monoclinic Ti<sub>5</sub>O<sub>2</sub>(001) (#15), slab thickness = 8.0 Å / MACE-MPA-0 (machine-learned potential) / specific surface energy: 1.9 J m⁻²